| Formula | Case | Theory | Zero-point contribution to the pre-reaction co-adsorption energy of the two molecules [eV] | Vibrational zero-point energy of the separated products relative to that of the separated reactants [eV] |
|---|---|---|---|---|
| OH-terminated SiO₂(101) (α-cristobalite, single silanols, 4.9 OH nm⁻²) | etch step (*O)3SiBr + HF(g) + H2O(g) → (*O)3SiF + HBr(g) + H2O(g) (HF replacing Br, with H2O as the proton's relay), supercell cross-section 1.63 nm² | r2SCAN+rVV10 | 0.18 | -0.03 |